Within r2SCAN meta-GGA, neutral H(i) in Y3Ni2Zn (space group P4/mmm) (supercell of 24 atoms) is found to have an electronic density of states near the Fermi level (within about 0.4 eV) of 0.612 states/eV per atom. Cu(Si) in Ba2Ga3Si (space group Fmmm) (1 in every 4 substituted) was studied in optB88-vdW, where its electronic density of states near the Fermi level (within about 0.4 eV) equals 0.566 states/eV per atom. A neutral Hf vacancy (site 7 of 7) in Hf7TaC6N2 (space group Cm) (48-atom cell) was studied in WC, where its electronic density of states near the Fermi level (within about 0.4 eV) equals 0.186 states/eV per atom. Ti substituting for Zr in Zr2C (space group P-3m1) (25% Ti) was studied in DFT-LDA, where its electronic density of states near the Fermi level (within about 0.4 eV) equals 0.853 states/eV per atom. Neutral B(i) in Zr2Co2Al (space group Immm) (supercell of 30 atoms) was studied in DFT (PBEsol), where its electronic density of states near the Fermi level (within about 0.4 eV) equals 0.847 states/eV per atom. Within HSE06 hybrid DFT, Co(Fe) (site 1 of 2) in FeNi2 (space group P-62m) (1 in every 9 substituted) (remark: doubtful: the cells may be in different spin or electronic states, so their differences needn't come from the stated change) is found to have an electronic density of states near the Fermi level (within about 0.4 eV) of 0.237 states/eV per atom, a near-EF spin polarization of 4.77 %, a total spin magnetic moment of the cell of 41.23 μB and a largest single-site spin moment (m_max) of 3.402 μB. Within MN15-L, Mo(V) in rutile vanadium dioxide (space group P4_2/mnm) (1 in every 8 substituted) is found to have an electronic density of states near the Fermi level (within about 0.4 eV) of 0.371 states/eV per atom, a near-EF spin polarization of 99.99 %, a total spin magnetic moment of the cell of 9 μB and a largest single-site spin moment (m_max) of 1.554 μB. Ta6WC7 (space group C2/m) was studied in DFT (PBEsol), where its electronic density of states near the Fermi level (within about 0.4 eV) equals 0.340 states/eV per atom, its G_VRH equals 221.1 GPa, its VRH Young's modulus equals 548.2 GPa, its Voigt-Reuss-Hill Poisson ratio ν_VRH equals 0.240, its polycrystalline longitudinal sound velocity equals 6.601 km s⁻¹ and its transverse acoustic velocity vT in polycrystalline form equals 3.863 km s⁻¹. Neutral Vac(Cu) (next to 10 Cu and 2 Si) in pentacopper silicide (space group P-62m) (supercell of 36 atoms) was studied in r2SCAN meta-GGA, where its electronic density of states near the Fermi level (within about 0.4 eV) equals 0.320 states/eV per atom. A vanadium-for-titanium substitution (next to 2 As and 10 Ti) in Ti3As (space group I-4) (1 in every 24 substituted) was studied in DFT (PBEsol), where its electronic density of states near the Fermi level (within about 0.4 eV) equals 0.898 states/eV per atom. Within BEEF-vdW, TiNb2Ni3Cu3Al3 (space group Imm2) is found to have an electronic density of states near the Fermi level (within about 0.4 eV) of 0.474 states/eV per atom and an alloy formation enthalpy from the F-43m parent compounds TiNiCuAl and NbNiCuAl of -14.27 meV atom⁻¹. Within DFT (PBEsol), Sb substituting for Mo in MoP2 (space group Cmc21) (1 in 12) is found to have an electronic density of states near the Fermi level (within about 0.4 eV) of 0.257 states/eV per atom. CaMn4Ge6 (space group I-42m) was studied in HSE06 hybrid DFT, where its electronic density of states near the Fermi level (within about 0.4 eV) equals 0.402 states/eV per atom, its near-EF spin polarization equals -5.26 % and its largest single-site spin moment (m_max) equals 2.970 μB. Au(Ga) in HfCuGaAl (space group Pmmm) (1 in every 8 substituted) was studied in HISS, where its electronic density of states near the Fermi level (within about 0.4 eV) equals 0.282 states/eV per atom. ZrNi2Si2 (space group I4/mmm) was studied in BEEF-vdW, where its electronic density of states near the Fermi level (within about 0.4 eV) equals 0.614 states/eV per atom. Neutral Ti(Hf) in HfTiN (space group P3m1) (supercell of 27 atoms) was studied in r2SCAN meta-GGA, where its electronic density of states near the Fermi level (within about 0.4 eV) equals 0.704 states/eV per atom.